Compound & Symmetry & Case & Method & Remark & Result \\
\hline
Y2RhPt5 & Pbam & neutral Pt vacancy (site 2 of 3), 32-atom cell, from the pure elements & HSE & doubtful: it includes the strain energy of another functional's geometry & formation energy 1.9 eV \\
ScNbO4 & C2/c, No. 15 & (010) slab, 15.7 Å film & r²SCAN & doubtful: the cells may differ in a second way, such as a distortion that only some of them made, so their differences needn't come from the stated change & ionization potential 7.2 eV \\
LaAs2 & P21/c, No. 14 & (001) slab, 20.3 Å film & HSE & - & calculated band gap 0.6 eV \\
CaLa4Te5 & I4/mmm, No. 139 & - & r²SCAN & - & density of states within about 0.2 eV of the Fermi level 0.586 states/eV per atom \\